Simulation summary

InVO4 (Cmcm) by rev-vdW-DF2 -> calculated minimum direct band gap 3.03 eV
K$_2$CuNbS$_4$ (Fddd, orthorhombic) by MS2 -> calculated minimum direct band gap 2.40 eV
BaZnOS (Cmcm, orthorhombic), using the r²SCAN-relaxed structure by QSGW -> calculated minimum direct band gap 5.04 eV
Cs$_2$PdSe$_8$ (I4$_1$/acd, tetragonal) by r²SCANh -> calculated minimum direct band gap 2.07 eV